First-principles data

r2SCAN predicts that O vacancy in the vicinity of the a-InGa3Zn2O8/a-Al2O3 interface (0.3 Å into the amorphous InGa3Zn2O8 from interface 1, total charge 0, reaction: the O vacancy + H2 → 2 H on its cations) (remark: one path at one site in one model; not checked against measurements) has an energy of the initial state with respect to the neutral site plus free H2 of 0.38 eV and a transition-state energy relative to the isolated neutral site and gas-phase H2 of 1.77 eV.

r²SCAN+rVV10 predicts that a regular Si-O bond near the interface of Al2O3 on Si(001) (0.0 Å into the Si from interface 1, the upper (001) face of Si against Al2O3, total charge 0, reaction: Si-O + H2 → Si-H + H-O) (remark: one path at one site in one model; not checked against measurements) has an energy of the initial state with respect to the neutral site plus free H2 of 0.02 eV, a transition-state energy relative to the isolated neutral site and gas-phase H2 of 2.40 eV and a FS energy referenced to the separated reactants, neutral site and gas-phase H2 of 1.87 eV.

r²SCAN+rVV10 gives a regular Si-O bond near the interface of monoclinic HfO2(001) on amorphous SiO2 (0.6 Å into the amorphous SiO2 from interface 1, total charge 0, reaction: Si-O + H2 → Si-H + H-O) (remark: one path at one site in one model; the bonds that change differ from those named; may include a change elsewhere in the stack; not checked against measurements) an energy of the initial state with respect to the neutral site plus free H2 of -0.12 eV and a FS energy referenced to the separated reactants, neutral site and gas-phase H2 of 0.89 eV.

r²SCAN+rVV10 predicts that an O vacancy near the interface of SiO2 on the polar faces of GaN (3.0 Å into the amorphous SiO2 from interface 1, the Ga face, (0001), of GaN against SiO2, total charge 0, reaction: Si-Si + H2 → Si-H + H-Si) (remark: one path at one site in one model; may include a change elsewhere in the stack; not checked against measurements) has an energy of the initial state with respect to the neutral site plus free H2 of -0.06 eV, a transition-state energy relative to the isolated neutral site and gas-phase H2 of 2.46 eV and a FS energy referenced to the separated reactants, neutral site and gas-phase H2 of -0.14 eV.

r2SCAN predicts that an O vacancy near the interface of amorphous HfO2 on amorphous InGaZn4O7 (0.9 Å into the amorphous InGaZn4O7 from interface 2, total charge 0, reaction: the O vacancy + H2 → 2 H on its cations) (remark: one path at one site in one model; not checked against measurements) has an energy of the initial state with respect to the neutral site plus free H2 of 0.66 eV and a FS energy referenced to the separated reactants, neutral site and gas-phase H2 of 0.29 eV.

r²SCAN+rVV10 predicts that a regular Al-O bond near the interface of Al2O3 on As-terminated In0.5Ga0.5As(001) (1.0 Å into the amorphous Al2O3 from interface 1, the upper As-terminated (001) face of In0.5Ga0.5As against Al2O3, total charge 0, reaction: Al-O + H2 → Al-H + H-O) (remark: one path at one site in one model; the bonds that change differ from those named; not checked against measurements) has an energy of the initial state with respect to the neutral site plus free H2 of 0.01 eV, a transition-state energy relative to the isolated neutral site and gas-phase H2 of 2.22 eV and a FS energy referenced to the separated reactants, neutral site and gas-phase H2 of 1.93 eV.

r²SCAN+rVV10 gives O vacancy in the vicinity of the a-In2O3/a-HfO2 interface (6.5 Å into the amorphous In2O3 from interface 2, total charge 0, reaction: the O vacancy + H2 → 2 H on its cations) (remark: one path at one site in one model; not checked against measurements) an energy of the initial state with respect to the neutral site plus free H2 of 0.89 eV, a transition-state energy relative to the isolated neutral site and gas-phase H2 of 1.35 eV and a FS energy referenced to the separated reactants, neutral site and gas-phase H2 of 0.60 eV.

HSE06 gives host In-O bond close to the interface of an amorphous SiO2 film on amorphous InGaZnO4 (1.8 Å into the amorphous InGaZnO4 from interface 1, total charge 0, reaction: In-O + H2 → In-H + H-O) (remark: one path at one site in one model; not checked against measurements) an energy of the initial state with respect to the neutral site plus free H2 of 0.88 eV, a transition-state energy relative to the isolated neutral site and gas-phase H2 of 1.14 eV and a FS energy referenced to the separated reactants, neutral site and gas-phase H2 of 1.00 eV.

HSE06+D3(BJ) gives a regular Hf-O bond near the interface of amorphous HfO2 on monolayer WS2 (2.2 Å into the amorphous HfO2 from interface 1, total charge 0, reaction: Hf-O + H2 → Hf-H + H-O) (remark: one path at one site in one model; not checked against measurements) an energy of the initial state with respect to the neutral site plus free H2 of 0.31 eV, a transition-state energy relative to the isolated neutral site and gas-phase H2 of 0.96 eV and a FS energy referenced to the separated reactants, neutral site and gas-phase H2 of 0.73 eV.

HISS predicts that a vacant O site near the interface of the HfO2/SiO2 stack on the (001) face of Si (1.1 Å into the amorphous HfO2 from interface 2, the first interface of SiO2 with HfO2, total charge 0, reaction: the O vacancy + H2 → 2 H on its cations) (remark: one path at one site in one model; the start was held apart, and is no minimum; the H2 is bound to the site; not checked against measurements) has an energy of the initial state with respect to the neutral site plus free H2 of 0.84 eV.

HSE06 gives host Zn-O bond close to the interface of an amorphous HfO2 film on amorphous In3GaZn2O8 (0.4 Å into the amorphous HfO2 from interface 2, total charge 0, reaction: Zn-O + H2 → Zn-H + H-O) (remark: one path at one site in one model; the bonds that change differ from those named; not checked against measurements) an energy of the initial state with respect to the neutral site plus free H2 of 0.91 eV, a transition-state energy relative to the isolated neutral site and gas-phase H2 of 1.82 eV and a FS energy referenced to the separated reactants, neutral site and gas-phase H2 of 0.93 eV.

RPBE gives O vacancy in the vicinity of the a-InGaZnO4/a-Al2O3 interface (0.2 Å into the amorphous InGaZnO4 from interface 1, total charge 0, reaction: the O vacancy + H2 → 2 H on its cations) (remark: one path at one site in one model; not checked against measurements) an energy of the initial state with respect to the neutral site plus free H2 of 0.89 eV and a FS energy referenced to the separated reactants, neutral site and gas-phase H2 of 1.50 eV.

r²SCAN+rVV10 gives an O vacancy near the interface of amorphous Al2O3 on bixbyite In2O3(001) (4.8 Å into the bixbyite In2O3 from interface 2, total charge 0, reaction: the O vacancy + H2 → 2 H on its cations) (remark: one path at one site in one model; not checked against measurements) an energy of the initial state with respect to the neutral site plus free H2 of 1.17 eV, a transition-state energy relative to the isolated neutral site and gas-phase H2 of 1.80 eV and a FS energy referenced to the separated reactants, neutral site and gas-phase H2 of 0.42 eV.

r²SCAN+rVV10 gives an O vacancy near the interface of SiO2 on the polar faces of Al0.25Ga0.75N (1.0 Å into the amorphous SiO2 from interface 1, the metal face, (0001), of Al0.25Ga0.75N against SiO2, total charge 0, reaction: the O vacancy + H2 → 2 H on its cations) (remark: one path at one site in one model; the reactants have a lower arrangement; not checked against measurements) an energy of the initial state with respect to the neutral site plus free H2 of 0.46 eV.

HISS predicts that a regular Al-O bond near the interface of Al2O3 on Ga-terminated GaAs(001) (1.2 Å into the amorphous Al2O3 from interface 1, the upper cation-terminated (001) face of GaAs against Al2O3, total charge 0, reaction: Al-O + H2 → Al-H + H-O) (remark: one path at one site in one model; not checked against measurements) has an energy of the initial state with respect to the neutral site plus free H2 of 0.59 eV, a transition-state energy relative to the isolated neutral site and gas-phase H2 of 1.21 eV and a FS energy referenced to the separated reactants, neutral site and gas-phase H2 of 1.13 eV.

HISS predicts that an O vacancy near the interface of SiO2 on a Si0.5Ge0.5(001) layer strained to the Si lattice (0.9 Å into the Si0.5Ge0.5 from interface 1, total charge 0, reaction: Si-Si + H2 → Si-H + H-Si) (remark: one path at one site in one model; the reactants have a lower arrangement; not checked against measurements) has an energy of the initial state with respect to the neutral site plus free H2 of 0.12 eV.

r²SCAN+rVV10 gives a near-interface O vacancy in HfO2/SiO2/strained Si0.5Ge0.5(001) (in-plane lattice constant of Si) (0.3 Å into the Si0.5Ge0.5 from interface 1, the upper (001) face of Si0.5Ge0.5 against SiO2, total charge 0, reaction: Si-Si + H2 → Si-H + H-Si) (remark: one path at one site in one model; not checked against measurements) an energy of the initial state with respect to the neutral site plus free H2 of -0.35 eV, a transition-state energy relative to the isolated neutral site and gas-phase H2 of 2.02 eV and a FS energy referenced to the separated reactants, neutral site and gas-phase H2 of 0.54 eV.

HSE06 predicts that a regular Si-O bond near the interface of orthorhombic Hf0.5Zr0.5O2(100) on amorphous SiO2 (0.6 Å into the amorphous SiO2 from interface 1, total charge 0, reaction: Si-O + H2 → Si-H + H-O) (remark: one path at one site in one model; may include a change elsewhere in the stack; not checked against measurements) has an energy of the initial state with respect to the neutral site plus free H2 of -0.02 eV, a transition-state energy relative to the isolated neutral site and gas-phase H2 of 2.72 eV and a FS energy referenced to the separated reactants, neutral site and gas-phase H2 of 2.05 eV.

HSE06 gives host In-O bond close to the interface of an amorphous Al2O3 film on amorphous In3GaZn2O8 (1.7 Å into the amorphous In3GaZn2O8 from interface 1, total charge 0, reaction: In-O + H2 → In-H + H-O) (remark: one path at one site in one model; not checked against measurements) an energy of the initial state with respect to the neutral site plus free H2 of 0.99 eV, a transition-state energy relative to the isolated neutral site and gas-phase H2 of 1.45 eV and a FS energy referenced to the separated reactants, neutral site and gas-phase H2 of 1.37 eV.

RPBE gives host Zn-O bond close to the interface of an amorphous Al2O3 film on amorphous InGaZn4O7 (0.1 Å into the amorphous InGaZn4O7 from interface 2, total charge 0, reaction: Zn-O + H2 → Zn-H + H-O) (remark: one path at one site in one model; not checked against measurements) an energy of the initial state with respect to the neutral site plus free H2 of 1.08 eV, a transition-state energy relative to the isolated neutral site and gas-phase H2 of 1.99 eV and a FS energy referenced to the separated reactants, neutral site and gas-phase H2 of 1.06 eV.

r²SCAN+rVV10 gives O vacancy in the vicinity of the a-Al2O3/a-HfO2 interface (1.9 Å into the amorphous Al2O3 from interface 1, total charge 0, reaction: the O vacancy + H2 → 2 H on its cations) (remark: one path at one site in one model; not checked against measurements) an energy of the initial state with respect to the neutral site plus free H2 of -0.29 eV, a transition-state energy relative to the isolated neutral site and gas-phase H2 of 0.50 eV and a FS energy referenced to the separated reactants, neutral site and gas-phase H2 of -1.53 eV.

r2SCAN gives a regular Si-Ge bond near the interface of SiO2 on Ge(001) (0.2 Å into the amorphous SiO2 from interface 2, total charge 0, reaction: Si-Ge + H2 → Si-H + H-Ge) (remark: one path at one site in one model; the reactants have a lower arrangement; not checked against measurements) an energy of the initial state with respect to the neutral site plus free H2 of 0.08 eV.

r2SCAN gives O vacancy in the vicinity of the a-SiO2/a-Al2O3 interface (1.2 Å into the amorphous Al2O3 from interface 1, total charge 0, reaction: the O vacancy + H2 → 2 H on its cations) (remark: one path at one site in one model; not checked against measurements) an energy of the initial state with respect to the neutral site plus free H2 of 1.24 eV, a transition-state energy relative to the isolated neutral site and gas-phase H2 of 1.49 eV and a FS energy referenced to the separated reactants, neutral site and gas-phase H2 of -1.21 eV.

HISS gives an O vacancy near the interface of SiO2 on the ±c polar faces of 4H-SiC (3.1 Å into the amorphous SiO2 from interface 1, the Si face, (0001), of 4H-SiC against SiO2, total charge 0, reaction: Si-Si + H2 → Si-H + H-Si) (remark: one path at one site in one model; not checked against measurements) an energy of the initial state with respect to the neutral site plus free H2 of 0.64 eV, a transition-state energy relative to the isolated neutral site and gas-phase H2 of 2.56 eV and a FS energy referenced to the separated reactants, neutral site and gas-phase H2 of -0.25 eV.